Calculated properties

[DFT (r2SCAN)] Na2Li4GeSbS2 (I-4m2): variation of reflectance R with polarisation at 633 nm = 55 points
[DFT (r2SCAN)] Rb₂Si₄O₉ (011) surface (P-1, #2): γ_surf = 0.4 J m-2
[DFT (r2SCAN)] CuNi₆O₁₂ (001) surface (Imm2, #44): γ_surf = 0.8 J m-2
[r²SCAN+rVV10] YGe3 (Cmcm), (021) surface: γ_surf = 1.1 J m-2